* Np3HfZr2N6 (neptunium hafnium zirconium nitride) [C2/m, monoclinic]: r²SCAN modulus of the Np atomic spin moment with SO coupling 2.73 μ_B
* C10H8Cl4N2Re [Pc, monoclinic]: r2SCAN+rVV10 modulus of the Re atomic spin moment with SO coupling 1.44 μ_B
* Rb2MgNpS4 (rubidium magnesium neptunium sulfide) [P2/m, monoclinic]: r2SCAN+rVV10 modulus of the Np atomic spin moment with SO coupling 2.76 μ_B
* AlRhNpO6 (aluminum rhodium neptunium oxide) [P42nm, tetragonal]: r²SCAN modulus of the Np atomic spin moment with SO coupling 0.97 μ_B